When IrPtSi2(0 1 0) surface (P2_1/m, no. 11) (5.4 Å thick) is calculated with SevenNet-l3i5 (machine-learned potential), the E_surf is 1.55 J m-2.
We ran DFT-LDA on Y3BiCl12 (Im-3m, no. 229) and found that its isotropic shear modulus μ (Hill approximation) is 16.61 GPa, its E_Hill is 44.13 GPa, its ω_max(Γ) of the simulation cell is 354.8 cm-1 and its VRH Poisson's ratio is 0.328.